Simulation summary

Within PET-MAD, by heating in classical dynamics, Ta8Ir8Sr15KO48 (P1) (temperature: 1600) is found to have a temperature of the first symmetry change of the time-averaged structure in molecular dynamics with a universal interatomic potential of 150 K.